DFT (PBEsol) run on CdZn4S3Se2 (R3m, #160) (remark: without LO-TO splitting) finished: highest zone-center phonon frequency = 329 cm-1
MACE-MPA-0 (machine-learned potential) run on Ba2RuSnO6 (P4/mmm, #123) (remark: without LO-TO splitting) finished: highest zone-center phonon frequency = 615 cm-1
HSE06 hybrid DFT run on Ag3Pd (I4/mmm, #139) (remark: without LO-TO splitting) finished: highest zone-center phonon frequency = 175 cm-1
r2SCAN meta-GGA run on BeHg4Se5 (I-4, #82), -2% biaxial strain in the (001) plane (remark: without LO-TO splitting) finished: highest zone-center phonon frequency = 446 cm-1